Calculated properties

r2SCAN meta-GGA gives La8AsP3Se4 [No. 5] a mass per unit volume of 5.825 g/cm3, a ⟨dNN⟩ of 3.004 Å, a unit-cell parameter a of 8.640 Å, a lattice constant b of 17.23 Å, a lattice parameter c of 7.455 Å and an interaxial angle β in the conventional cell of 125.0 °. r2SCAN meta-GGA predicts that Zn3CdHg6S4Te6 [No. 6] has a mass per unit volume of 6.782 g/cm3, a ⟨dNN⟩ of 2.584 Å, a unit-cell parameter a of 7.563 Å, a lattice constant b of 4.351 Å, a lattice parameter c of 18.08 Å and an interaxial angle β in the conventional cell of 98.09 °.